crystal, space group, system, functional, result
Pd4Au3Ag, #12, +1.5% biaxial strain in the (100) plane, PBE, longest distance from Pd to its first shell of neighbours 2.900 Å; strain normal to the (100) plane -1.884 %
HfSnO4, #141, -, PET-OMat-S (machine-learned potential), volume 13 Å³/atom
beta-Sn, I41/amd, "+1% biaxial strain in the (110) plane, other dimensions held", r²SCAN+D3(BJ), density of states within about 0.2 eV of the Fermi level 0.445 states/eV per atom; mean Fermi velocity 13.31 10⁵ m/s
Ba3Ti3O8, #12, -2% uniaxial strain along [100], PET-OMat-S (machine-learned potential), volume 14 Å³/atom
Sb2O3, #56, +1% biaxial strain in the (010) plane, MACE-MPA-0 (machine-learned potential), "energy relative to the unstrained cell 0.619 meV/atom; mean in-plane stress, positive in tension 0.517 GPa"
WMo2, #69, -2% uniaxial strain along [010], EAM (force field), "energy relative to the unstrained cell 6.835 meV/atom; uniaxial stress, positive in tension -6.904 GPa"
Tl3PBr6, #225, on the lattice of Cs3PBr6, PBE, mean distance to the nearest neighbour 3.033 Å; mean distance from the Tl site to its first shell of neighbours 4.075 Å
ordered Cd0.25Zn0.75S0.75Se0.25, #8, -, PET-MAD-S 1.6 (machine-learned potential), bulk modulus 67 GPa
ordered Ga1.5Al0.5O3, #8, +1% biaxial strain in the (100) plane, MACE-MPA-0 (machine-learned potential), volume 11 Å³/atom
Hf3TiO8, C222, +2% biaxial strain in the (001) plane, PBE, "energy relative to the unstrained cell 6.036 meV/atom; mean in-plane stress, positive in tension 3.752 GPa"
CoCu, #187, +1.6% biaxial strain in the (10-10) plane, SCAN, density of states within about 0.2 eV of the Fermi level 0.464 states/eV per atom; mean Fermi velocity 5.795 10⁵ m/s; spin polarisation near the Fermi level -37.67 %; largest spin moment on one atom 1.923 μB
ZnSc2O4, Fd-3m, -2% biaxial strain in the (001) plane, PET-OMAD-S (machine-learned potential), volume 12 Å³/atom